{"formula": "ScHBrI", "sg": "R3m", "xc": "DFT (LDA)", "lowest zone-center optical phonon frequency (negative if imaginary) [cm^-1]": 95.23}
{"formula": "MgNaKTe2", "sg": "I-4m2", "xc": "DFT (LDA)", "lowest zone-center optical phonon frequency (negative if imaginary) [cm^-1]": 49.48}
{"formula": "AlBN2", "sg": "Pm", "case": "+1% [100] uniaxial strain", "xc": "r2SCAN+rVV10", "lowest zone-center optical phonon frequency (negative if imaginary) [cm^-1]": 285.0}
{"formula": "WGe5C6", "sg": "C222", "case": "under 12 GPa pressure", "xc": "DFT (PBEsol)", "lowest zone-center optical phonon frequency (negative if imaginary) [cm^-1]": 130.7}
{"formula": "ZnCuRhAu", "sg": "F-43m", "xc": "PET-OMat-S (machine-learned potential)", "lowest zone-center optical phonon frequency (negative if imaginary) [cm^-1]": 125.5}
{"formula": "Sr2Mn2OS2F2", "sg": "I4/mmm", "xc": "HISS", "lowest zone-center optical phonon frequency (negative if imaginary) [cm^-1]": 59.74}
{"formula": "InYKCsCl6", "sg": "R3", "xc": "DFT (PBEsol)", "lowest zone-center optical phonon frequency (negative if imaginary) [cm^-1]": 31.07, "average high-frequency dielectric constant": 3.125, "n∞ (orientational average)": 1.768, "birefringence n∥ − n⊥ relative to the optic axis": -0.032}
{"formula": "Si4GeSn3", "sg": "Cmm2", "case": "+3% isotropic strain within the (001) plane", "xc": "GFN1-xTB (tight binding)", "lowest zone-center optical phonon frequency (negative if imaginary) [cm^-1]": 20.45}
{"formula": "ZnIrTa", "sg": "Imm2", "case": "in the TaIrAu lattice", "xc": "DFT (PBEsol)", "lowest zone-center optical phonon frequency (negative if imaginary) [cm^-1]": 83.09}
{"formula": "EuCuSF", "sg": "P4/nmm", "xc": "DFT (r2SCAN)", "lowest zone-center optical phonon frequency (negative if imaginary) [cm^-1]": 66.52}
{"formula": "B4N2PAs", "sg": "P3m1", "case": "at 3 GPa", "xc": "DFT (r2SCAN)", "lowest zone-center optical phonon frequency (negative if imaginary) [cm^-1]": 135.0}
{"formula": "Ta2NbSi2", "sg": "P4/mbm", "xc": "DFT (PBEsol)", "lowest zone-center optical phonon frequency (negative if imaginary) [cm^-1]": 66.57, "phonon-limited in-plane resistivity ρab at room temperature [μΩ·cm]": 36.31, "phonon-limited resistivity along the c axis at room temperature [μΩ·cm]": 85.71, "λ": 0.774, "electron mean free path λ (300 K) [nm]": 3.045}
{"formula": "Au6PdCd", "sg": "I4/mmm", "case": "under 6 GPa pressure", "xc": "DFT (r2SCAN)", "lowest zone-center optical phonon frequency (negative if imaginary) [cm^-1]": 57.46}
{"formula": "InMoO4", "sg": "Cmmm", "xc": "PET-OMat-S (machine-learned potential)", "lowest zone-center optical phonon frequency (negative if imaginary) [cm^-1]": 100.8}
{"formula": "NiScAs", "sg": "F-43m", "xc": "DFT (PBEsol)", "lowest zone-center optical phonon frequency (negative if imaginary) [cm^-1]": 217.6, "birefringence n∥ − n⊥ relative to the optic axis": 0.000}
{"formula": "Sn3Rh2Ge", "sg": "Fmm2", "xc": "DFT (PBEsol)", "lowest zone-center optical phonon frequency (negative if imaginary) [cm^-1]": 64.35}
{"formula": "GaZn3ScSe6", "sg": "R3m", "xc": "PET-OMAD-S+D3(BJ) (machine-learned potential)", "lowest zone-center optical phonon frequency (negative if imaginary) [cm^-1]": 23.33}
{"formula": "CuCsS", "sg": "Cmcm", "xc": "DFT (PBEsol)", "lowest zone-center optical phonon frequency (negative if imaginary) [cm^-1]": 32.87, "average high-frequency dielectric constant": 4.399, "n∞ (orientational average)": 2.097}
{"formula": "Ru2SrO6", "sg": "P-31m", "case": "[1-100]–[0001] shear strain: +1.5%", "xc": "DFT (PBEsol)", "lowest zone-center optical phonon frequency (negative if imaginary) [cm^-1]": 103.2}
{"formula": "hexagonal InSc3", "sg": "P63/mmc", "xc": "PET-OMat-S (machine-learned potential)", "lowest zone-center optical phonon frequency (negative if imaginary) [cm^-1]": 98.47}
{"formula": "CaAg3Ga2", "sg": "Cmmm", "case": "-1% biaxial strain in the (001) plane", "xc": "DFT (PBEsol)", "lowest zone-center optical phonon frequency (negative if imaginary) [cm^-1]": 46.58}
{"formula": "Se", "sg": "P42/mnm", "xc": "HSE06+D3(BJ)", "lowest zone-center optical phonon frequency (negative if imaginary) [cm^-1]": -47.86}
{"formula": "CuCo4Sc5", "sg": "P4/mmm", "xc": "DFT (PBEsol)", "lowest zone-center optical phonon frequency (negative if imaginary) [cm^-1]": 62.28}
{"formula": "pyrochlore Zr2Lu2O7", "xc": "MACE-MPA-0 (machine-learned potential)", "lowest zone-center optical phonon frequency (negative if imaginary) [cm^-1]": -37.60}
{"formula": "CaMgPd2Al2", "sg": "P-3m1", "xc": "GAM", "remark": "doubtful: it relaxed to a cell whose proportions differ from the given one's by over 8%", "lowest zone-center optical phonon frequency (negative if imaginary) [cm^-1]": 87.62}
{"formula": "ZnLiRbS2", "sg": "C2/c", "case": "+4.5% isotropic strain within the (100) plane", "xc": "DFT (r2SCAN)", "lowest zone-center optical phonon frequency (negative if imaginary) [cm^-1]": 39.53, "average high-frequency dielectric constant": 4.001, "n∞ (orientational average)": 2.000}
{"formula": "HgCa2F6", "sg": "Immm", "case": "-1.2% isotropic strain within the (001) plane", "xc": "DFT (PBEsol)", "lowest zone-center optical phonon frequency (negative if imaginary) [cm^-1]": 97.70, "average high-frequency dielectric constant": 2.732, "n∞ (orientational average)": 1.653}
{"formula": "AlInBeTeSe3", "sg": "P1", "xc": "DFT (r2SCAN)", "lowest zone-center optical phonon frequency (negative if imaginary) [cm^-1]": 69.66, "average high-frequency dielectric constant": 6.537, "n∞ (orientational average)": 2.557}
{"formula": "La2Mn2O3Se2", "sg": "I4/mmm", "xc": "PET-OMat-S (machine-learned potential)", "lowest zone-center optical phonon frequency (negative if imaginary) [cm^-1]": 20.07}
{"formula": "GaInAsSb", "sg": "I212121", "xc": "DFT (PBEsol)", "lowest zone-center optical phonon frequency (negative if imaginary) [cm^-1]": 47.78, "average lattice thermal conductivity at room temperature [W m⁻¹ K⁻¹]": 9.658, "directionally averaged lattice thermal conductivity at room temperature without isotope scattering [W m⁻¹ K⁻¹]": 9.706}
{"formula": "Hg2Te2Se3S", "sg": "Cm", "case": "+0.75% biaxial strain in the (001) plane", "xc": "r2SCAN+D3(BJ)", "lowest zone-center optical phonon frequency (negative if imaginary) [cm^-1]": -52.64}
{"formula": "RbGeSbBr6", "sg": "P312", "xc": "optB88-vdW", "remark": "doubtful: it relaxed to a cell whose proportions differ from the given one's by over 8%", "lowest zone-center optical phonon frequency (negative if imaginary) [cm^-1]": -26.18}